{"formula": "GeNi₄PtSi₂", "sg": "Pmm2, orthorhombic", "case": "1 + 1 superlattice", "xc": "DFT (PBE)", "volume per atom [Å³ per atom]": 13}